r²SCAN predicts that interstitial O in Nb3Bi (Pm-3n) has a change in the cell's net magnetic moment due to a single oxygen interstitial of 0.00 Bohr magnetons.